clean MgO(100), ligand transfer O* + SiF4 → O-SiF3* + F*, which hands F to a top Mg atom (originally bonded to 5 O), 1.41 nm² cell | r²SCAN+rVV10 (remark: the saddle covers only a later part of the step; the saddle may be that of another motion) | atomic charge of the reacting Mg atom at the transition state from Bader analysis: 1.76 e | atomic charge of the reacting O atom at the transition state from Bader analysis: -1.73 e | atomic charge of the reacting Si atom at the transition state from Bader analysis: 3.36 e | atomic charge of the reacting F atom at the transition state from Bader analysis: -0.91 e